Computed values

At the CCSD(T)//ωB97X-D3(BJ) level, gaseous SiF3(OAc) (name: (acetato)trifluorosilane) (remark: not checked against measurements) shows a vertical ionization energy of 11.51 eV, an adiabatic ionisation energy of 10.85 eV, an adiabatic electron affinity (EA_a) of 0.32 eV and an anion vertical detachment energy of 2.33 eV.
According to CCSD(T)//ωB97X-D3(BJ), gaseous Ta(SH)5 (name: pentakis(sulfanyl)tantalum) (remark: not checked against measurements) has a vertical ionization energy of 9.36 eV, an adiabatic ionisation energy of 8.53 eV, an electron affinity (vertical) of 2.13 eV, an adiabatic electron affinity (EA_a) of 2.59 eV and an anion vertical detachment energy of 2.86 eV.
According to CCSD(T)//ωB97X-D3(BJ), gaseous Pd(O2CH)2 (name: bis(formato)palladium) (remark: not checked against measurements) has a vertical ionization energy of 10.20 eV, an adiabatic ionisation energy of 10.12 eV, an electron affinity (vertical) of 1.35 eV, an adiabatic electron affinity (EA_a) of 2.40 eV and an anion vertical detachment energy of 3.78 eV.
According to CCSD(T)//ωB97X-D3(BJ), gaseous YH(NMe2)2 (name: bis(dimethylamido)hydridoyttrium) (remark: not checked against measurements) has a vertical ionization energy of 7.87 eV, an adiabatic ionisation energy of 7.32 eV, an electron affinity (vertical) of 0.20 eV, an adiabatic electron affinity (EA_a) of 0.52 eV and an anion vertical detachment energy of 0.73 eV.
According to CCSD(T)//ωB97X-D3(BJ), gaseous As(NHMe)3 (name: tris(methylamino)arsine) (remark: not checked against measurements) has a vertical ionization energy of 8.26 eV and an adiabatic ionisation energy of 7.67 eV.
At the CCSD(T)//ωB97X-D3(BJ) level, gaseous Si(SiMe3)F3 (name: trifluoro(trimethylsilyl)silane) shows a vertical ionization energy of 10.65 eV and an adiabatic ionisation energy of 9.52 eV.
According to r2SCAN-D4//ωB97X-D3(BJ), gaseous BMe3(SMe2) (name: (dimethyl sulfide)trimethylboron) (remark: not checked against measurements) has a vertical ionization energy of 8.98 eV and an adiabatic ionisation energy of 8.15 eV.
According to r2SCAN-D4//ωB97X-D3(BJ), gaseous Pt(MeCp)HMe2 (name: hydridodimethyl(methylcyclopentadienyl)platinum) (remark: not checked against measurements) has a vertical ionization energy of 7.79 eV, an AIE (cation rearranges) of 7.04 eV, an AEA (anion rearranges) of 0.33 eV and a VDE of the rearranged anion of 1.97 eV.